First-principles data

At the transition-state theory on RPBE//r2SCAN+rVV10 level, the reaction O-Ta(NMe2)2(OH)2* + H2O → O-Ta(NMe2)(OH)3* + HNMe2 (co-reactant's ligand exchange; following O-H* + Ta(NMe2)5 → O-Ta(NMe2)4* + HNMe2 and then O-Ta(NMe2)4* + H2O → O-Ta(NMe2)3(OH)* + HNMe2 and then O-Ta(NMe2)3(OH)* + H2O → O-Ta(NMe2)2(OH)2* + HNMe2; the grafted Ta is bonded to one O and one OH of the surface) on (101) face of α-cristobalite (SiO2) bearing 4.9 single silanols (≡Si–OH) per square nanometre (cell area 1.63 nm²) (remark: r2SCAN+rVV10 missed its lab check on barriers) shows a log10 of the rate of crossing the barrier in s⁻¹ (from the gas at 1 Torr, per free site, 200 °C) of -0.6, a log10 of the rate of crossing the barrier in s⁻¹ (from the gas at 1 Torr, per free site, 300 °C) of -0.2, a log10 of the rate of crossing the barrier in s⁻¹ (from the gas at 1 Torr, per free site, 400 °C) of 0.0, a log10 of the rate constant of crossing the barrier in s⁻¹ (from the adsorbed state, 100 °C) of 7.3 and a log10 of the rate constant of crossing the barrier in s⁻¹ (from the adsorbed state, 200 °C) of 8.4.